Crystal  Space group  Case  Functional  Remark  Result
amorphous InGaZnO4 (cooled at 270 K/ps)  -  O atom (neighbours Ga at 1.91 Å (which has 4 O), Zn at 1.97 Å (4 O), Zn at 2.05 Å (5 O), In at 2.63 Å (6 O); 1.75 Å from the defect) at an O vacancy (charge +2; the missing O was bonded to 1 In, 1 Ga and 1 Zn; nearest metals Ga at 1.7 Å, Zn at 2.4 Å, In at 2.9 Å, Zn at 3.1 Å and In at 3.6 Å), 1 eV broadening, energy scale calibrated to ZnO's measured peak  LAK with a full core hole on r2SCAN geometries  such values missed their lab check; a learned potential made the glass; the structure isn't a minimum in HSE06  oxygen K-edge XAS onset (0.25 Mb cross-section threshold) 531.54 eV; centre of gravity of the oxygen K-edge X-ray absorption spectrum over 528–548 eV 538.25 eV; O K-edge XAS peak position (1st of 3 peaks) 532.5 eV; O K-edge XAS peak position (peak 2 of 3) 535.1 eV; energy of the 3rd of 3 absorption maxima at the oxygen K edge 541.9 eV
a-Al2O3 (7.2 OH/nm²)  -  Mo(CO)6 adsorbed on a full inhibitor layer of hexanethiol (bound by HexSH + OH* → C6H13S* + H2O; 4.5 per nm²), 1.11 nm² supercell  r2SCAN+rVV10  not checked against measurements; one patch of a glass that a learned potential made; the slab has a lower form  adsorption energy of the intact molecule, negative when bound -0.45 eV
GaN  P63mc  slip by 1/3[-12-10] on (10-10), between atomic planes 1.84 Å apart, with 10×10²⁰ free holes per cm³  HSE06 on r2SCAN geometries  not checked against measurements  unstable stacking-fault energy, relaxed only along the normal 2542 mJ/m²
isolated Cu adatom on an unsupported hBN monolayer  -  -  r2SCAN+rVV10  not checked against measurements  neutral defect formation energy referenced to fcc Cu 3.55 eV
(0001) Al0.25Ga0.75N capped with Al2O3  -  Ga atom (bonded to 3 N at 1.97 to 2.01 Å; 1.9 Å from the defect's centre; 5.9 Å into the Al0.25Ga0.75N from the interface at the Ga face (0001) of Al0.25Ga0.75N) at an N vacancy (charge 0; spin moment 1 μB; 6.1 Å into the Al0.25Ga0.75N from the interface at the N face (000-1) of Al0.25Ga0.75N) in a stack  HSE06 ΔSCF  atoms' shifts narrowly missed their lab check; one small model of the interface; the glass has partly ordered; the mean of any spin-split line  Ga 2p BE shift (reference: mean line position inside defect-free Al0.25Ga0.75N) -0.40 eV
neutral Re atom interacting with a neutral Au atom in vacuum  -  lowest electronic state found, head-on collision, vs. center-of-mass energy  scalar-relativistic r2SCAN  not checked against measurements  internuclear separation at closest approach for E = 1000 eV 0.777 angstrom; internuclear separation at closest approach for E = 3000 eV 0.588 angstrom
freestanding (011)-oriented Hf0.5Zr0.5O2 thin film 4 cation layers thick, cut from the ferroelectric orthorhombic Pca2_1 phase  -  polar axis c, Hf and Zr in alternate planes, 1×2 cell, with 1 × (O²⁻ added on the positive face and O²⁻ taken off on the negative face) per 75 Å² cell, faces named by its polarization as cut  r2SCAN+rVV10  not checked against measurements; the film left that phase as it relaxed, and what it became depends on the search  average bond length of 2-fold coordinated O at the negative polar surface 2.03 angstrom; average Bader charge of 2-fold cation-coordinated oxygen at the negatively polarized surface -1.31 e; average bond length of 3-fold coordinated O at the negative polar surface 2.12 angstrom; average Bader charge of 3-fold cation-coordinated oxygen at the negatively polarized surface -1.31 e
gas-phase dissociative electron attachment e⁻ + SiMe2(NHtBu) → SiMe2⁻ + NHtBu  -  -  PBE0-D3(BJ)//ωB97X-D3(BJ)  not checked against measurements  thermochemical reaction threshold ΔE(0 K) 2.71 eV
4H-SiC  -  Cl-for-C substitution, 4H polytype, charge +3, on the C site with 4 Si at 1.89 Å, atom: Si with 3 C at 1.82 Å and 1 Cl at 2.38 Å, 2.4 Å from the defect  HSE06 ΔSCF on r2SCAN geometries  such values missed their lab check; the frozen core may make Si's shifts 10 to 20% too large  silicon 2p core-electron binding energy minus its value at the same site in the defect-free lattice 2.18 eV; ΔEB(Si 2p) relative to the perfect-crystal Si site average 2.16 eV
2H-MoS2  P63/mmc  C on S's site  r2SCAN+rVV10 with HSE06 band edges  a further charge may be stable  most positive stable charge 0.00 e; lowest thermodynamically stable charge state -1 e
α-cristobalite SiO2(101) with 4.9 single silanols per nm²  -  C atom (in C5H13OSi; bonded to H, O and 2 C) of the adsorbed product of the step O-SiMe2(NMe2)* + iPrOH → O-SiMe2(OiPr)* + HNMe2 (earlier: SiMe2(NMe2)2 binds at O-H and loses NMe2 as HNMe2), coverage 0.61 per nm²  PBEsol ΔSCF on r2SCAN+rVV10 geometries  its lab check passed, but had no case like this; the product may have lower forms  C 1s binding energy (referenced to the vacuum level of the adsorbate-free surface, calibrated to one measured line) 292.61 eV
clean GaN(11-20)  -  reaction Mg (adatom) + Ga (top layer) → Mg (top layer) + Ga (adatom) (incorporation of an adatom), 1.14 nm² cell  r2SCAN+rVV10  -  average distance from the Mg adatom to its bonded host neighbors 2.74 angstrom; average Mg–substrate bond length for Mg incorporated in the top layer 2.03 angstrom
Sc at the Σ9 (114)[1-10] symmetric tilt grain boundary in bcc Mo  -  one solute atom per 0.84 nm²  PBEsol  the same calculation in r2SCAN missed its lab check  energy change on moving the solute from a substitutional site in bulk Mo to the most stable segregation site -1.26 eV
amorphous 3:1:2 indium-gallium-zinc oxide  -  Zn atom (bonded to 4 O at 1.91 to 2.08 Å), non-defective cell, melt-quench realization 6  r2SCAN  such values missed their lab check; a learned potential made the glass  C_Q(⁶⁷Zn) -20.9 MHz; quadrupolar asymmetry 0.81
reaction Ti(CH3CH(CH3)O)2(NH2)* → Ti(CH3CH(CH3)O)2(NH)* + H* on N/Ti-terminated TiN(100)  -  -  r2SCAN+rVV10//rev-vdW-DF2  this method puts whole depositions too far uphill  reaction energy with each species adsorbed separately 0.39 eV
amorphous In-Ga-Zn oxide (In:Ga:Zn = 3:1:1)  -  O atom (neighbours In at 2.09 Å (which has 5 O), In at 2.19 Å (6 O), In at 2.27 Å (5 O), In at 2.27 Å (5 O); 2.54 Å from the defect) at an O vacancy (charge +1; the missing O was bonded to 3 In and 1 Zn; nearest metals In at 2.1 Å, In at 2.3 Å, Zn at 2.6 Å, In at 2.7 Å and Zn at 2.9 Å)  LAK on r2SCAN geometries  a learned potential made the glass; it may ionize in a larger cell; this form is never the stable one in HSE06  s-orbital spin population in the atom's PAW sphere 0.006 electrons; p spin population ρp inside the atom's PAW sphere 0.024 electrons